First-principles data

At the HSE06 level, neutral B on the Ga site in Sc2Rh5GaB2 in P4/mbm (relative to the pure elements, supercell of 40 atoms) (remark: doubtful: it includes the strain energy of another functional's geometry) shows a defect formation energy of 2.65 eV.
According to vdW-DF-C09, a neutral Zn vacancy (14-fold site) in MgCu3Zn9 in P-1 (26-atom cell, from the pure elements) (remark: doubtful: it includes the strain energy of another functional's geometry) has a defect formation energy of 1.15 eV.
According to PET-OMAD-S (machine-learned potential), Al2B4AsP3Sb2 in Cm has a volume of 16.9 Å³ per atom.
At the BEEF-vdW level, Mg3HfNi8 in Cm shows a density of states within about 0.4 eV of the Fermi level of 0.871 states/eV per atom.
According to HSE06, the (11-20) surface of La2BiTe in R-3m (4.6 Å film) has a work function of 2.93 eV.
According to PBEsol, Mo substituting for Cr (next to 3 Al and 9 Cr) in Cr5Al8 in R3m (1 in 10) has a lattice constant a of 12.77 Å, a lattice constant c of 7.814 Å, a mean distance from the doped site to its 12 nearest neighbours of 2.582 Å and a change in volume per atom of 2.025 %.
At the vdW-DF3-opt1 level, the (11-20) facet of MoN2 in P-6m2 (8.7 Å slab) shows a work function of 3.69 eV.
According to r2SCAN, AgCd in Pm-3m has a density of states within about 0.2 eV of the Fermi level of 0.249 states/eV per atom and a mean Fermi velocity of 15.64 10⁵ m/s.
At the MACE-MPA-0 (machine-learned potential) level, La2Ni3Au4 in Fmmm shows an energy of formation of -0.51 eV per atom.
According to PET-OMat-S (machine-learned potential), a substitutional Rb impurity at the K site (next to 2 K and 7 Sb) in KSb in P2_1/c (site fraction 1/16) has a substitution energy of 0.02 eV.
According to WC, the (110) facet of Y3Zn2Ga in P4/mmm (9.9 Å slab) (remark: doubtful: it includes the strain energy of another functional's geometry) has a surface energy of 1.35 J/m².
According to LC-ωPBE, a neutral S-site vacancy (site 2 of 5) in ordered MgPb2S2.5Se0.5 in Pmm2 (calculated in a cell of 24 atoms) has a calculated widest gap near the Fermi level of 4.322 eV and a calculated gap between filled and empty levels of 4.322 eV.
At the vdW-DF level, a neutral Co interstitial in CoTeBr in C2/m (36-atom cell) shows a net spin moment of the cell of 1.002 μB and a largest spin moment on one atom of 1.238 μB.
At the r2SCAN level, a neutral C-site vacancy (site 1 of 3) in Zr6C5 in C2/m (calculated in a cell of 33 atoms) shows a mean outward shift of the defect site's first shell of neighbours of 0.084 Å and a largest shift of a host atom of 0.120 Å.
According to N12-SX, RbNa2H3 in Immm has a calculated smallest direct gap of 4.165 eV.
At the r2SCAN level, La3W2N6 in I4/mmm shows an energy of formation of -1.31 eV per atom.